{"formula": "RhO", "sg": "R-3m", "xc": "r2SCAN meta-GGA", "mean atomic volume [Å³ per atom]": 11.7}
{"formula": "PtSnO", "sg": "P4/nmm", "xc": "r2SCAN+rVV10", "mean atomic volume [Å³ per atom]": 15.1}
{"formula": "MoGa₂Si", "sg": "Cmcm", "xc": "r2SCAN meta-GGA", "mean atomic volume [Å³ per atom]": 16.2}
{"formula": "TiP₃N₆", "sg": "P2₁/c", "xc": "r2SCAN+rVV10", "mean atomic volume [Å³ per atom]": 10.4}